First-principles data

formula, space group, case, method, adsorption energy E_ads of CH3 on a surface anion [eV]
triclinic V7SiO20, No. 2, "(100) facet, on: anion", r2SCAN+U, -1.40